DFT results

pyrochlore yttrium ruthenate (bands: r2scan, kelvin: 600) was studied in r2SCAN+DMFT on the frontier bands at 600 K, paramagnetic, where its Eg from paramagnetic frontier-band DMFT equals 1.2 eV and its long-lived local moment along one axis from paramagnetic DMFT on the frontier bands equals 2 μB.